With PBE+U, we obtain for CaMn2O4 (Pbcm) a sound velocity, longitudinal of 6.53 km s⁻¹, a transverse sound velocity vt of 3.86 km s⁻¹ and a Debye temperature of 559 K.

With HSEsol, we obtain for rock-salt CNb a TO phonon frequency at Γ of 562 1/cm. As measured, CNb (Fm-3m) has a zone-centre TO phonon of 17 THz (zone-centre optical mode, TO and LO not distinguished).